Task: estimate the SevenNet-0 (machine-learned potential) result for a neutral F-site vacancy in Rb2TeO2F4 (space group I4/m, #87) (36-atom cell, from the pure elements).
Answer: defect formation energy 3.5 eV

Q: What does PET-OMat-S (machine-learned potential) give for a neutral In-site vacancy in MgIn2Se4 (space group P-42m, #111) (28-atom cell, from the pure elements)?
A: The defect formation energy is 3.2 eV.